Q: What does GAM give for Al3 Co2 (space group P-3m1, #164)?
A: The formation energy is -0.1 eV per atom.

Q: What does hybrid DFT (HSE06) give for Au2 C1 Ta2 (space group R-3m, #166)?
A: The formation energy is -0.4 eV per atom.

Task: estimate the DFT (LDA) result for ordered Sn<sub>0.5</sub>Ge<sub>0.5</sub>S (space group R-3m, #166).
Answer: formation energy -0.5 eV per atom

Task: estimate the PET-OMat-S (machine-learned potential) result for Fe1 Zn5 Zr1 (space group P4/mmm, #123).
Answer: formation energy -0.1 eV per atom